Computed values

crystal  space group  case  method  remark  energy quantum of the softest of the three localised sulfur vibrations with the host held fixed [meV]  intermediate ħω of the three localized S modes in a rigid host lattice [meV]  ħω_max of the three S modes (fixed host) [meV]
cubic trinickel aluminide (Ni3Al)  Pm-3m  S at an interstitial site (S_i), most stable position, S coordination: 6 Ni  r²SCAN  run without spin, though r2SCAN would give the crystal moments  60  60  60
hexagonal tantalum nitride (TaN)  P-62m  S at an interstitial site (S_i), ground-state site, kick-out geometry with S on the N site, S neighbors: 5 Ta and 6 N, matrix N shifted off-lattice  r²SCAN  -  56  60  65
Ru  P63/mmc  S trapped at a vacancy, S next to 9 Ru  r²SCAN  -  16  21  29
tetragonal tantalum (Ta)  P42/mnm  S at an interstitial site (S_i), most stable position, S coordination: 7 Ta  r²SCAN  -  36  37  70